Simulation summary

Calculations on a carbon–fluorine defect pair (CAl–FO) in α-aluminum oxide (charge +1, spin 1/2, about C1 symmetry, nucleus: Al with 6 O at 1.77 to 2.15 Å, 3.12 Å from the atom with the most spin) with PBEsol on HSE06 geometries (remark: the isotropic part lacks core polarization) yield a ²⁷Al isotropic hyperfine coupling constant of 21.1 MHz and a ²⁷Al dipolar hyperfine coupling b (A_∥ = a_iso + 2b) of 1.60 MHz. With PBEsol on HSE06 geometries, we obtain for a zinc–vacancy defect pair (ZnAl–VN) in aluminum nitride (AlN) (charge +1, spin 1/2, about Cs symmetry, nucleus: Al with 4 N at 1.87 to 1.92 Å, 2.99 Å from the atom with the most spin, mean of 2 alike) (remark: rough, as it's sensitive to the k-mesh; the isotropic part lacks core polarization) a ²⁷Al isotropic hyperfine coupling constant of 12.1 MHz and a ²⁷Al dipolar hyperfine coupling b (A_∥ = a_iso + 2b) of 0.66 MHz.